{"formula": "K2Co(C2O4)2·6H2O", "sg": "P21/c", "xc": "DFT-HSE06", "calculated E_g (direct) [eV]": 4.51}
{"formula": "Ag2In", "sg": "C2/c", "xc": "DFT-r2SCAN", "per-atom electron population of the occupied Ag(4d) states": 9.8, "DOS-weighted average of E − E_F over occupied Ag 4d states [eV]": -5.13, "per-atom electron population of the occupied In(5s) states": 1.3, "DOS-weighted average of E − E_F over occupied In 5s states [eV]": -5.88, "per-atom electron population of the occupied In(5p) states": 2.5, "DOS-weighted average of E − E_F over occupied In 5p states [eV]": -3.43}
{"formula": "Sr2La2CoW2O12", "sg": "R-3m", "xc": "r²SCAN+U", "per-atom electron population of the occupied W(5d) states": 3.0, "occupied W 5d band center relative to the valence band maximum [eV]": -5.56, "per-atom electron population of the occupied O(2p) states": 5.0, "occupied O 2p band center relative to the valence band maximum [eV]": -3.52}
{"formula": "HfTiGe2Sb2", "sg": "P4mm", "xc": "DFT-r2SCAN", "per-atom electron population of the occupied Hf(5d) states": 3.2, "DOS-weighted average of E − E_F over occupied Hf 5d states [eV]": -2.40, "per-atom electron population of the occupied Ti(3d) states": 3.0, "DOS-weighted average of E − E_F over occupied Ti 3d states [eV]": -1.55, "per-atom electron population of the occupied Ge(4s) states": 1.4, "DOS-weighted average of E − E_F over occupied Ge 4s states [eV]": -8.55}
{"formula": "LaNi2Au3", "sg": "Imm2", "xc": "DFT-r2SCAN", "imaginary part of the dielectric constant due to interband transitions at 3 eV": 13, "imaginary part of the dielectric constant due to interband transitions at 5 eV": 7.6}
{"formula": "Ba2Ir2In", "sg": "Immm", "xc": "DFT-r2SCAN", "mean interband ε″ (800–2500 nm)": 21}
{"formula": "Mg5Zr7", "sg": "Cm", "xc": "DFT-r2SCAN", "ΔH_f [eV atom⁻¹]": 0.04}
{"formula": "C18H15N3O4", "sg": "P-1", "xc": "r²SCAN+rVV10", "ΔH_f [eV atom⁻¹]": -0.17}
{"formula": "Sc4AgIn3", "sg": "P4/mmm", "xc": "DFT-r2SCAN", "Sc 3d partial density of states at the Fermi level per eV per Sc atom": 0.92, "Ag 4d partial density of states at the Fermi level per eV per Ag atom": 0.078, "In 5s partial density of states at the Fermi level per eV per In atom": 0.026, "In 5p partial density of states at the Fermi level per eV per In atom": 0.19}
{"formula": "AlPO4", "sg": "I-4", "xc": "DFT-r2SCAN", "shear modulus G [GPa]": 23.6, "elastic modulus (E) [GPa]": 51.7, "Poisson's ratio": 0.10, "D_calc [g cm⁻³]": 2.19, "bulk modulus [GPa]": 19.7, "universal elastic anisotropy index": 1.1, "observed": "AlPO4 (berlinite, P3121): shear modulus 33 GPa (single crystal, 298 K, isotropic average), density 2.64 g/cm³, bulk modulus 29.3 GPa (single crystal, 298 K, adiabatic); AlPO4 (α-quartz type, P3121): Poisson's ratio 0.09 (298 K, Hill average from single-crystal constants, ultrasonic pulse)"}
{"formula": "RbBaInBr6", "sg": "P-31c", "xc": "r²SCAN+rVV10", "per-atom electron population of the occupied In(5p) states": 1.5, "per-atom electron population of the occupied Br(4p) states": 5.6, "occupied Br 4p band center relative to the valence band maximum [eV]": -0.98}
{"formula": "NaCoHfS3", "sg": "P21/m", "xc": "r²SCAN shifted to the HSE06 gap", "calculated absorption onset relative to the band gap [eV]": 0.19, "direct-transition absorption onset at α = 10 × 10⁴ cm⁻¹ [eV]": 1.29, "direct contribution to the absorption coefficient at 589 nm [per μm]": 12, "ideal solar conversion efficiency of a 0.5 micron thick PV cell without phonon-assisted absorption [%]": 26.7}